Calculated properties

HgIn3C2 [No. 51] by DFT (r2SCAN) => ρ 7.24 g/cm^3, cohesive energy 3.78 eV/atom, D(EF) 0.30 per eV per atom